At the ωB97M-V/SMD//B3LYP-D4 level, the third transition state in the aqueous cleavage of the Si-O bond of Si(OSiH3)2F-OSiH3 (a cluster model of SiO2) by NH2O⁻ (3 further explicit waters, etchant at 1 mol/L, associative path; at this point: Si-O breaks) shows a Si(central)–O(leaving) Wiberg index of 0.10, an IAO-derived charge of the silicon center of 1.87 e and a leaving O atom charge (IAO) of -1.02 e.